Computed values

Within LDA, HgGaAlS3Se (P1, #1) is found to have a formation energy per atom of -0.74 eV per atom. Within r2SCAN+rVV10, ordered PbSe0.6Te0.4 (C2/m, #12) is found to have a formation energy per atom of -0.59 eV per atom. Within optB88-vdW, ordered AlI0.5Cl0.5Br2 (P1, #1) (remark: doubtful: it includes the strain energy of another functional's geometry) is found to have a formation energy per atom of -1.42 eV per atom. NbNiGe (P-62m, #189) was studied in r2SCAN, where its formation energy per atom equals -0.45 eV per atom. Within LDA, Pb2Zn3S3Se2 (R3m) (remark: doubtful: it includes the strain energy of another functional's geometry) is found to have a formation energy per atom of -0.53 eV per atom. Ti4IrZn3 (P4/mmm, #123) was studied in BEEF-vdW, where its formation energy per atom equals -0.34 eV per atom. CuAl2Se4 (I-42m, #121) was studied in HSE06, where its formation energy per atom equals -0.72 eV per atom. SrCu2GeS2Se2 (C2) was studied in LDA (remark: doubtful: it includes the strain energy of another functional's geometry), where its formation energy per atom equals -0.76 eV per atom. cubic BaNbO3 was studied in AM05, where its formation energy per atom equals -2.97 eV per atom. Pb3GeSi10 (R3m) was studied in PBEsol, where its formation energy per atom equals 0.27 eV per atom. Hf2MoAu (P4/mmm) was studied in r2SCAN, where its formation energy per atom equals -0.39 eV per atom. Ni6GeSi2 (P-62m, #189) was studied in SevenNet-0 (machine-learned potential), where its formation energy per atom equals -0.45 eV per atom. Ca2LaNbO6 (R3, #146) was studied in PBEsol, where its formation energy per atom equals -3.12 eV per atom. NH4At (Imm2, #44) was studied in PET-MAD-S 1.6 (machine-learned potential), where its formation energy per atom equals -0.50 eV per atom. Within r2SCAN, ScYAlN3 (P-3m1) is found to have a formation energy per atom of -1.69 eV per atom. Within rev-vdW-DF2, Pb3CdSe2Te2 (R-3m) is found to have a formation energy per atom of -0.50 eV per atom.